Formula & System & Functional & Remark & BE(Ru 3d5/2) relative to the Fermi edge with single-line experimental calibration [eV] & Ru 3d5/2 binding energy shift relative to the substrate peak [eV] \\
\hline
bare Ru(0001) & surface Ru atom (bonded to 9 Ru, and to O of the adsorbate; 0.1 Å above the adsorbate-free surface's top heavy atom; one of 3 alike) beside intact adsorbed Hf(OtBu)4, coverage 0.63 per nm² & PBEsol ΔSCF on r2SCAN+rVV10 geometries & its lab check passed, but had no case like this & 279.86 & -0.13 \\